r²SCAN on r²SCAN+rVV10 geometries gives an unsupported (-111) nanosheet comprising 5 cationic layers of m-ZrO2 (P21/c) (each surface carrying 3 added H2O per 44 Å²) (remark: not checked against measurements; sensitive to the arrangement of H) a magnitude of the vacuum potential step across the slab of 0.00 eV. HSE06 on r²SCAN+rVV10 geometries predicts that an unsupported (011) nanosheet comprising 8 cationic layers of m-HfO2 (P21/c) (with 3 NH in place of 3 O per face in a 37 Å² surface unit cell) (remark: not checked against measurements; sensitive to the arrangement of H) has a magnitude of the vacuum potential step across the slab of 0.01 eV and a Δ(E_vac − E_VBM) relative to the bare film (bulk VBM, mean of the two faces) of -0.82 eV. HSE06 on r²SCAN+rVV10 geometries predicts that a free-standing Hf0.5Zr0.5O2 slab (parent phase: polar orthorhombic Pca21, orientation: (010), cation layers: 8) (spontaneous polarization along c, Hf/Zr/Hf/Zr plane sequence, top and bottom surfaces each with 2 H2O added per 27 Å²) (remark: not checked against measurements; sensitive to the arrangement of H) has a magnitude of the vacuum potential step across the slab of 0.00 eV and a Δ(E_vac − E_VBM) relative to the bare film (bulk VBM, mean of the two faces) of -0.65 eV. PBEsol on r²SCAN+rVV10 geometries predicts that a β-Ga2O3 film (C2/m phase, (100) orientation, free-standing, 6 cation layers) (2×1 slab supercell, top and bottom each binding 1 H2O per 35 Å² cell, (hkl) in the 12.2 × 3.0 × 5.8 Å setting) (remark: not checked against measurements; sensitive to the arrangement of H) has a magnitude of the vacuum potential step across the slab of 0.01 eV. r²SCAN on r²SCAN+rVV10 geometries predicts that a free-standing (110) film of 4 cation layers cut from rutile (P42/mnm) TiO2 (2×1 cell, with 2 × (O replaced by NH) on each face per 38 Å² cell) (remark: not checked against measurements; sensitive to the arrangement of H) has a magnitude of the vacuum potential step across the slab of 0.00 eV. r²SCAN on r²SCAN+rVV10 geometries predicts that an isolated MgO(210) slab of 16 cation planes built from the B1 (Fm-3m) phase (2×1 slab, coverage of 4 H2O per 39 Å² on each face) (remark: not checked against measurements; sensitive to the arrangement of H) has a magnitude of the vacuum potential step across the slab of 0.00 eV. r²SCAN on r²SCAN+rVV10 geometries gives an unsupported monoclinic θ-Al2O3(100) film (C2/m, 6 cation layers) (2×1 slab supercell, top and bottom each binding 2 HF per 33 Å² cell, (hkl) in the 11.8 × 2.9 × 5.6 Å setting) (remark: not checked against measurements; sensitive to the arrangement of H) a magnitude of the vacuum potential step across the slab of 0.00 eV.